First-principles data

Interstitial O next to interstitial O in diamond cubic Si (Fd-3m) (charge 0, Cs symmetry, local vibrational mode: the highest of 4, an asymmetric Si-O-Si stretch) was studied in DFT (r2SCAN), where its harmonic isotopic frequency shift on replacing ¹⁶O with ¹⁸O at both O sites of the defect equals -49.2 cm^-1.